Compound, Space group, Case, Method, Remark, Result
intermetallic Pd3Au2In2Sn (11-20), R3m, t_film = 4.4 Å, DFT-r2SCAN, doubtful: it includes the strain energy of another functional's geometry, surface energy 0.9 J/m2
intermetallic ScPdAg, I4mm, -, PET-OMat-S (machine-learned potential), -, lowest optical phonon at the zone centre (negative if imaginary) 114.2 cm⁻¹
strontium tin iodide Sr2SnI6, C2/m, "2D form, thickness of 2 layers", rVV10, -, cleavage energy 0.2 J/m2
Zr5Sn3N, P63/mcm, -, DFT-r2SCAN, -, lattice constant a 8.452 Å; lattice constant c 5.775 Å
tin phosphide Sn3P4, R-3m, "(11-20)-oriented surface, t_film = 4.1 Å", DFT-r2SCAN, -, mean distance to the nearest neighbour 2.343 Å; distance between the film's outermost nuclei 2.772 Å; shortest distance between two atoms 2.169 Å
PbZnSeTe, -, "Tl substituting for Pb in a sheet, 1 in 9", DFT-HSE06, doubtful, ionization energy 6.0 eV
intermetallic TiNiAl5, Cm, -, r2SCAN+rVV10, -, volume 15 Å³/atom
intermetallic RuRh7Pt4, P-3m1, -, DFT-PBEsol, -, density of states within about 0.4 eV of the Fermi level 1.419 states/eV per atom
GaPSSe3, P1, "Te(S) defect, 1 in every 6 substituted", DFT-r2SCAN, -, calculated widest gap near the Fermi level 1.716 eV; calculated gap between filled and empty levels 1.716 eV
Nb2Mo2O9N, P1, middle pair, MS-B86bl, doubtful: it includes the strain energy of another functional's geometry, interaction energy of the pair (negative for attraction) -0.810 eV
TaNbO5, P21/m, "(010) surface, 5.7 Å film", DFT-r2SCAN, -, surface energy 0.8 J/m2
intermetallic Ru5Ni3, P-6m2, -, r2SCAN+rVV10, -, calculated band gap 0.0 eV
Fe5B2Si, I4/mcm, "Ni substituting for Fe (3-fold site), 1 in 20", PBEsol+DMFT, -, largest lasting moment of a d shell in the paramagnet 1.166 μB; largest instantaneous moment of a d shell 2.035 μB
nickel gallium selenide Ni5GaSe2, I4/mmm, -, rVV10, without LO-TO splitting, highest zone-center phonon frequency 287 cm-1
WMo3S3Se5, Cm, "V(Mo) (q = 0) defect (next to 4 S and 2 Se), 24-atom supercell, referenced to the pure elements", vdW-DF-cx, doubtful: it includes the strain energy of another functional's geometry, formation energy 5.7 eV
barium strontium tantalum oxide Ba3SrTa2O9, P-3m1, "Se(Ta) defect, 1 in every 4 substituted", MS0, -, net spin moment of the cell 1 μB; largest spin moment on one atom 0.187 μB
Pt9CuSn2, P4/mmm, "neutral O interstitial, 24-atom cell", DFT-r2SCAN, -, density of states within about 0.4 eV of the Fermi level 0.663 states/eV per atom
intermetallic ScPtSn, -, "(10-10)-oriented film, thickness ~8 Å, Ni replacing the outermost Pt atoms", DFT-PBEsol, -, density of states within about 0.2 eV of the Fermi level 0.936 states/eV per atom
intermetallic Mg14AlSn, Amm2, "Al(Mg) (q = 0) defect (site 2 of 7), 32-atom supercell, referenced to the pure elements", PET-OMat-S (machine-learned potential), -, formation energy 0.1 eV
intermetallic Pd8AgZn2, C2/m, -, DFT-PBEsol, -, density of states within about 0.4 eV of the Fermi level 0.823 states/eV per atom
molybdenum arsenide Mo2As3, P21/m, "(100)-oriented surface, t_film = 12.0 Å", DFT-HSE06, -, calculated band gap 0.0 eV
intermetallic Au2Sn (101), I4/mmm, t_film = 13.6 Å, TASK, -, density of states within about 0.2 eV of the Fermi level 0.292 states/eV per atom
intermetallic Zr2CoPt, Pmc21, -, HSE03, -, volume 18 Å³/atom
titanium selenide Ti2Se3, P-31c, "V(Ti) (q = 0) defect (site 2 of 3), 40-atom supercell, Ti-rich conditions", DFT-r2SCAN, -, formation energy 1.8 eV